Simulation summary

BBr2* → BBr* + Br* on Mo(321) by harmonic transition-state theory on rev-vdW-DF2 (remark: this method missed its lab check on barriers) -> log10 of the forward rate constant in s⁻¹ (200 °C) 12.2, log10 of the forward rate constant in s⁻¹ (300 °C) 12.3, log10 of the forward rate constant in s⁻¹ (400 °C) 12.3, log10 of the backward rate constant in s⁻¹ (300 °C, per site at unit coverages) -4.7